Within VASP (PBE, initial state), the HO–Si(NH)–O–Si(O)–OCH₃ surface dimer at a strain of +2% is found to have a N 1s XPS peak shift of -0.73 eV and a Si 2p core-level shift of the right atom of 0.73 eV. Within r2SCAN+rVV10, Li₃AgRe₄O₈F₁₆ (#25) is found to have a calculated E_g of 1.06 eV. CuSe (P4/nmm) was studied in r²SCAN, where its density ρ equals 6.04 g/cm3, its cohesive energy E_c equals 3.34 eV atom⁻¹ and its electronic density of states at the Fermi level N(E_F) equals 0.712 per eV per atom. Measurements on CuSe (P63/mmc) find a cohesive energy of 603 kJ/mol (heats of formation). Measurements on CuSe (klockmannite, P63/mmc) find a density of 6.122 g/cm³ (298 K, X-ray density). Within our DFT code (r2SCAN), SnSe, doped with 10^19.6 cm⁻³ Na, grown at 550 °C with anion share 1 and 10^0 bar of hydrogen is found to have a log10 of the hole concentration in cm⁻³ of 20.16, a log10(compensating charge concentration [cm^-3]) of 14.66 and a dopant supersaturation of -0.235 eV. Within r2SCAN+rVV10, ThPtGe₂Si (#107) is found to have a formation energy from the elements of -0.68 eV atom⁻¹. Within r²SCAN, CrVO4-type aluminum phosphate is found to have a density ρ of 3.50 g/cm3, a formation energy with respect to competing phases of 55 meV atom⁻¹ and a cohesive energy E_c of 5.86 eV atom⁻¹. Experimentally, AlPO4 (phase not stated) has a density of 2566 kg/m³, or 2.566 g/cm³ (298 K). Within r²SCAN, KPdGe (#129) is found to have a density ρ of 4.74 g/cm3, a formation energy with respect to competing phases of 11 meV atom⁻¹, a cohesive energy E_c of 3.32 eV atom⁻¹ and an electronic density of states at the Fermi level N(E_F) of 0.33 per eV per atom. SbB3O6 (C2) was studied in r2SCAN with spin-orbit coupling, where its α_R (CBM, r2SCAN) equals 0.22 eV Å, its uniaxial spin fraction at the CB edge (r2SCAN) equals 73 %, its overall single-axis fraction of the CBM spin texture (r2SCAN) equals 73 % and its ΔE_valley (VBM, r2SCAN) equals 0.000 meV.